DFT results

When CsInTe2 in I-4m2 is calculated with WC, the formation energy is -0.73 eV per atom. We ran DD-RSH-CAM on Zn2SrF6 in P-31m (under uniaxial strain of -2% in the [1-100] direction) and found that its theoretical smallest direct gap is 11.91 eV. We ran PET-OMat-S (machine-learned potential) on Cu2NiCo2La in Cccm and found that its bulk modulus is 117 GPa. We ran r2SCAN on Zr2HfSiO8 in I-42m and found that its density is 6.703 g/cm³, its mean distance to the nearest neighbour is 1.886 Å, its lattice constant a is 4.956 Å, its lattice constant c is 10.43 Å, its mean distance from Zr to its 4 nearest neighbours is 2.030 Å and its mean distance from Hf to its 4 nearest neighbours is 2.135 Å. When ZnIr2V in P4/mmm (+2% equibiaxial strain in (001)) is calculated with HSE06, the volume is 13.9 Å³ per atom. We ran HSE06 on Sr4As2HBr in R-3m and found that its theoretical smallest direct gap is 2.304 eV and its hole mass (harmonic mean over directions) is 0.798 m_e. When B4P3Sb in Amm2 (under uniaxial strain of +1.5% in the [100] direction) is calculated with r2SCAN, the energy relative to the unstrained cell is 2.886 meV/atom and the uniaxial stress, positive in tension is 4.743 GPa. When Be4Se3O in P-43m (under uniaxial strain of +1% in the [110] direction) is calculated with PBEsol, the lowest optical phonon at the zone centre (negative if imaginary) is 143.0 cm⁻¹, the mean electronic relative permittivity is 6.183 and the long-wavelength refractive index (mean over directions) is 2.487. We ran r2SCAN on RhCuMo2 in P4/mmm and found that its formation energy is 0.08 eV per atom. We ran vdW-DF2 on Ca3Nb2O8 in R-3m and found that its electron effective mass is 0.48 electron masses. When TaLaSrBaO6 in Cm is calculated with HSE06, the lowest optical phonon at the zone centre (negative if imaginary) is 27.36 cm⁻¹. We ran PBEsol on IrPTe in P2_13 and found that its theoretical smallest direct gap is 1.495 eV.